## In-Ga-Zn oxide (amorphous, 5:1:3 metal atomic ratio), Zn atom (bonded to 4 O; 3.23 Å from the defect) at an O vacancy holding one H (charge +1; as H on metal; the missing O was bonded to 1 Ga and 2 Zn; nearest metals Ga at 1.8 Å, Zn at 2.0 Å, Zn at 2.3 Å, Zn at 2.9 Å and Zn at 3.2 Å)
HSE06 on r2SCAN geometries results
remark: such values missed their lab check; a learned potential made the glass
quadrupole coupling C_Q of ⁶⁷Zn: 12.5 MHz

## monoclinic P21/c ZrO₂ with 12.5% cation-site Ga doping and 3.12% of O sites vacant for charge compensation, on a (001) polar-phase template at 0% epitaxial strain, in its own energetically favored orientation, one Zr₂₈Ga₄O₆₂ quasirandom configuration
DFT (PBEsol) results
remark: not checked against measurements
mean static permittivity (at fixed strain): 20.7
static permittivity normal to the film (at fixed strain, with its long axis along the film's normal and its twofold axis in the film's plane): 17.4
mean optical permittivity: 5.21
lowest principal static permittivity (at fixed strain): 17.3
middle principal static permittivity (at fixed strain): 21.8
highest principal static permittivity (at fixed strain): 23.1

## amorphous InGaZnO4 (cooled at 270 K/ps), O atom (bonded to 1 In, 1 Ga and 2 Zn; 2.92 Å from the defect) at an O vacancy (charge 0; the missing O was bonded to 2 Ga and 1 Zn; nearest metals Zn at 1.6 Å, Ga at 1.8 Å, Ga at 1.8 Å, Zn at 3.2 Å and In at 3.4 Å)
LAK on r2SCAN geometries results
remark: such values missed their lab check; a learned potential made the glass
quadrupole coupling C_Q of ¹⁷O: -2.39 MHz

## isolated N⁰–Br⁰ atom pair, spin-polarized (unrestricted), lowest state found
scalar-relativistic r2SCAN results
remark: spin-contaminated, so the true ground state's may differ
net number of unpaired spins (0.3 Å apart): 2

## Ga₂O₃ in the amorphous phase, O atom (bonded to 3 Ga; 3.89 Å from the defect) at an O vacancy holding two H (charge +2; as one H on metal and a hydroxyl; the missing O was bonded to 3 Ga; nearest metals Ga at 1.8 Å, Ga at 1.8 Å, Ga at 2.6 Å, Ga at 3.1 Å and Ga at 3.5 Å)
r2SCAN meta-GGA results
remark: not checked against measurements; a learned potential made the glass; without the cell's charged background, about 0.2 eV higher per unit of positive charge; with the core hole its sign may differ
initial-state O 1s binding-energy shift (relative to its element's mean in the defect-free film): -0.51 eV
initial-state O 1s binding-energy shift (relative to the same atom without the defect): 0.12 eV

## quartz (SiO₂) (P3₂21), oxygen self-interstitial neighboring the oxygen self-interstitial, spin-1/2 center with charge +1 and roughly C2 symmetry
HSE06 hybrid DFT results
net spin on all the O atoms: 1.00 electrons
net spin on all the Si atoms: 0.00 electrons

## cubic BAs (F-43m), arsenic-on-boron antisite defect, lowest-energy structure taken separately for each charge
HSE06 hybrid DFT results
remark: not checked against measurements
relaxation volume (charge 0): 17.8 Å³
slope of the formation energy with tensile biaxial strain in the (001) plane (charge 0): -246 meV/%
slope of the formation energy with tensile strain under uniaxial stress along [110] (charge 0): -121 meV/%

## parallel bilayer of BN midway between Ab Bc and Ab Ca stacking, under a normal load of 2 GPa, stacking sequence read from the bottom, uppercase = anion
rev-vdW-DF2 results
remark: not checked against measurements; sensitive to the choice of valence shells
energy (enthalpy) relative to Ab Bc stacking: 6.67 meV per unit cell
interlayer spacing between the facing atomic planes: 3.165 Å

## gas-phase reaction CH3C(CH2)NH2 → CH2C(CH2)NH2 + H
r2SCAN-D4//PBE0-D3(BJ) results
remark: not checked against measurements
reaction enthalpy at 298 K: 351.7 kJ/mol

## N vacancy with added F near the interface of Al2O3 on GaN(0001), distance from interface 1 1.5 Å, within GaN, (0001) Ga-face in contact with Al₂O₃
HSE06 hybrid DFT results
remark: one site in one model; this method missed its lab check
isotropic Ga-69 hyperfine coupling of the atom with the most spin (charge state +1): 897.4 MHz

## HfSiO₄ glass, reaction Hf-O + NH3 → Hf-NH2 + H-O of one molecule with one Hf-O bond, one typical reaction site, bond length 2.11 Å, first shell of the attacked Hf: 6 O, of the leaving O: 1 Si and 2 Hf at 92° and 135° to the bond
r2SCAN+rVV10 results
remark: not checked against measurements; a learned potential made the glass; the search is unsure in glasses with a metal
energy of the molecule beside the bond before it reacts (relative to the free gas and the empty glass): -0.42 eV

## H-covered Si(001)-(2×1) whose reaction site has one Ge atom directly underneath, reaction Si2H6(g) + H* → SiH3* + SiH4(g) (exchange with a surface group; the molecule's Si atom gives one of its own H atoms to the leaving group, and takes the surface's) at a surface Si atom, in-plane supercell area 2.36 nm²
r2SCAN+rVV10 results
Si-Si distance at the transition state (a bond that the reaction forms): 3.06 Å
Si-H distance at the transition state (a bond that the reaction forms, shorter of two): 1.57 Å
Si-H distance at the transition state (a bond that the reaction forms, longer of two): 2.24 Å
Si-Si distance at the transition state (a bond that the reaction breaks): 2.60 Å
Si-H distance at the transition state (a bond that the reaction breaks, shorter of two): 1.51 Å
Si-H distance at the transition state (a bond that the reaction breaks, longer of two): 1.81 Å

## surface reaction Mo(NH₂)I₂(ads) + H(ads) → Mo(NH₂)I(ads) + HI(ads) on Mo/N-terminated β-Mo₂N(001)
optB88-vdW//rev-vdW-DF2 results
remark: this method puts whole depositions too far uphill; the program warned about an electronic state
reaction energy (each species adsorbed separately): 1.82 eV

## a free-standing (100) film of 6 cation layers cut from brookite (Pbca) TiO2, indexed on a 9.2 × 5.4 × 5.1 Å cell, with 4 H2O taken up on each face per 28 Å² cell
r2SCAN+rVV10 results
remark: this method missed its lab check
surface energy (mean of both faces, relative to the crystal and free H2O at 0 K): -1.04 J/m2
energy change from the bare film (per H2O taken up, negative if favorable): -1.049 eV

## bare Si(100), with buckled dimers (p(2×2)), As atom (bonded to 3 H, and to Si of the surface) of intact adsorbed AsH3, coverage 0.85 per nm²
HSE06 ΔSCF on r2SCAN+rVV10 geometries results
remark: its lab check passed, but had no case like this; its calibration, in a metal, may not carry over; at best metastable, as a reacted form is lower
core-level As 3d5/2 binding energy (from the vacuum level of the adsorbate-free surface, calibrated to one measured line): 48.71 eV

## gas-phase dissociative electron attachment e⁻ + HCOOMe → OCH3⁻ + HCO, parent molecule: methyl formate
r2SCAN-D4//ωB97X-D3(BJ) results
remark: not checked against measurements
thermochemical threshold energy at 0 K: 2.66 eV